With r2SCAN+rVV10, we obtain for one Y atom on free-standing monolayer 1T-PtSe2 with one Se vacancy in the upper face (at the transition state for passing through) an E_def(sheet) of 2.38 eV.